DFT results

SrSc2Se4O12 (P-1, No. 2) by hybrid DFT (HSE06) => high-frequency dielectric constant ε∞ 3.19, optical refractive index 1.79, birefringence 0.129, reflectance R (hν < Eg) 0.080, electronic dipole polarizability 29.1 Å³ per formula unit
TmCsSiS4 (P212121, No. 19) by hybrid DFT (HSE06) => high-frequency dielectric constant ε∞ 4.21, optical refractive index 2.05, birefringence 0.188, reflectance R (hν < Eg) 0.119, electronic dipole polarizability 22.4 Å³ per formula unit
Lu2Ba3O6 (I4/mmm, No. 139) by hybrid DFT (HSE06) => high-frequency dielectric constant ε∞ 3.66, optical refractive index 1.91, birefringence 0.044, reflectance R (hν < Eg) 0.098, electronic dipole polarizability 22.2 Å³ per formula unit
Ga4MnZnSe8 (C2, No. 5) by r2SCAN+rVV10 and PBEsol+U => high-frequency dielectric constant ε∞ 7.60, ionic contribution to the dielectric constant 2.88, optical refractive index 2.76, birefringence 0.041, reflectance R (hν < Eg) 0.219, electronic dipole polarizability 55.5 Å³ per formula unit
BaAu2(SO4)4 (C2/m) by DFT (r2SCAN) => high-frequency dielectric constant ε∞ 2.93, ionic contribution to the dielectric constant 2.58, optical refractive index 1.71, birefringence 0.437, reflectance R (hν < Eg) 0.069, electronic dipole polarizability 35.5 Å³ per formula unit
SrTb2S4 (Pnma) by hybrid DFT (HSE06) => high-frequency dielectric constant ε∞ 5.33, optical refractive index 2.31, birefringence 0.069, reflectance R (hν < Eg) 0.156, electronic dipole polarizability 24.5 Å³ per formula unit
Gd2S3-type Y2O3 by hybrid DFT (HSE06) => high-frequency dielectric constant ε∞ 4.12, optical refractive index 2.03, birefringence 0.053, reflectance R (hν < Eg) 0.115, electronic dipole polarizability 7.79 Å³ per formula unit [lab value: Y2O3 (Ia-3): electronic permittivity 3.72 (square of refractive index); Y2O3 (cubic, Ia-3): refractive index 1.859 (ceramic, at 4000 nm)]
V3TlO8 (P21/m, No. 11) by DFT (r2SCAN) => high-frequency dielectric constant ε∞ 4.91, ionic contribution to the dielectric constant 17.3, optical refractive index 2.22, birefringence 0.329, reflectance R (hν < Eg) 0.143, electronic dipole polarizability 22.1 Å³ per formula unit
Sr6ScGaB6O18 (R-3, No. 148) by hybrid DFT (HSE06) => high-frequency dielectric constant ε∞ 3.00, optical refractive index 1.73, birefringence 0.022, reflectance R (hν < Eg) 0.072, electronic dipole polarizability 36.4 Å³ per formula unit
BaGd2ZnO5 (Pnma) by r2SCAN and HSE06 => high-frequency dielectric constant ε∞ 4.10, ionic contribution to the dielectric constant 17.2, optical refractive index 2.03, birefringence 0.022, reflectance R (hν < Eg) 0.115, electronic dipole polarizability 15.6 Å³ per formula unit
Al2CaS4 (Fddd, No. 70) by DFT (r2SCAN) => high-frequency dielectric constant ε∞ 4.55, ionic contribution to the dielectric constant 4.90, optical refractive index 2.13, birefringence 0.113, reflectance R (hν < Eg) 0.131, electronic dipole polarizability 19.8 Å³ per formula unit
KLiO (Cmce) by DFT (r2SCAN) => high-frequency dielectric constant ε∞ 2.84, ionic contribution to the dielectric constant 6.45, optical refractive index 1.68, birefringence 0.102, reflectance R (hν < Eg) 0.065, electronic dipole polarizability 3.95 Å³ per formula unit
HfLa2O5 (Cmcm, No. 63) by DFT (r2SCAN) => high-frequency dielectric constant ε∞ 3.79, ionic contribution to the dielectric constant 11.5, optical refractive index 1.95, birefringence 0.042, reflectance R (hν < Eg) 0.103, electronic dipole polarizability 16.2 Å³ per formula unit
SnGa2MgO6 (R3, No. 146) by DFT (r2SCAN) => high-frequency dielectric constant ε∞ 3.85, ionic contribution to the dielectric constant 8.73, optical refractive index 1.96, birefringence 0.033, reflectance R (hν < Eg) 0.106, electronic dipole polarizability 12.1 Å³ per formula unit
Ca2CdTeO6 (P21/c) by hybrid DFT (HSE06) => high-frequency dielectric constant ε∞ 3.63, optical refractive index 1.90, birefringence 0.020, reflectance R (hν < Eg) 0.097, electronic dipole polarizability 14.3 Å³ per formula unit
La2ZnPtO6 (P21/c) by hybrid DFT (HSE06) => high-frequency dielectric constant ε∞ 5.15, optical refractive index 2.27, birefringence 0.030, reflectance R (hν < Eg) 0.151, electronic dipole polarizability 17.5 Å³ per formula unit
PtCaGeO6 (P-31c, No. 163) by PBEsol+U => high-frequency dielectric constant ε∞ 22.8, ionic contribution to the dielectric constant 6.15, optical refractive index 4.77, birefringence 1.839, reflectance R (hν < Eg) 0.427, electronic dipole polarizability 23.4 Å³ per formula unit
ZnSiO3 (Ibam, No. 72) by hybrid DFT (HSE06) => high-frequency dielectric constant ε∞ 2.70, optical refractive index 1.64, birefringence 0.080, reflectance R (hν < Eg) 0.059, electronic dipole polarizability 5.33 Å³ per formula unit [lab value: ZnSiO3 (amorphous): refractive index 1.65 (at 589 nm)]
InCaF5 (C2/c, No. 15) by DFT (r2SCAN) => high-frequency dielectric constant ε∞ 2.06, ionic contribution to the dielectric constant 4.94, optical refractive index 1.43, birefringence 0.016, reflectance R (hν < Eg) 0.032, electronic dipole polarizability 7.03 Å³ per formula unit
ScCuSrSe2S (Cmcm, No. 63) by hybrid DFT (HSE06) => high-frequency dielectric constant ε∞ 6.87, optical refractive index 2.62, birefringence 0.180, reflectance R (hν < Eg) 0.200, electronic dipole polarizability 20.5 Å³ per formula unit
Wadsley–Roth Nb9O25P (I-4, No. 82) by hybrid DFT (HSE06) => high-frequency dielectric constant ε∞ 4.59, optical refractive index 2.14, birefringence 0.012, reflectance R (hν < Eg) 0.132, electronic dipole polarizability 61.1 Å³ per formula unit
ErBa2Cl7 (P21/c, No. 14) by hybrid DFT (HSE06) => high-frequency dielectric constant ε∞ 3.11, optical refractive index 1.76, birefringence 0.020, reflectance R (hν < Eg) 0.076, electronic dipole polarizability 26.9 Å³ per formula unit
CuBa2O2I (P21/m, No. 11) by r2SCAN and r2SCAN+rVV10 => high-frequency dielectric constant ε∞ 3.77, ionic contribution to the dielectric constant 4.31, optical refractive index 1.94, birefringence 0.058, reflectance R (hν < Eg) 0.103, electronic dipole polarizability 19.2 Å³ per formula unit
WMg3O6 (P21/c, No. 14) by DFT (r2SCAN) (remark: has imaginary modes) => high-frequency dielectric constant ε∞ 4.11, optical refractive index 2.03, birefringence 0.050, reflectance R (hν < Eg) 0.115, electronic dipole polarizability 12.4 Å³ per formula unit, largest ωLO among the polar modes 824 cm-1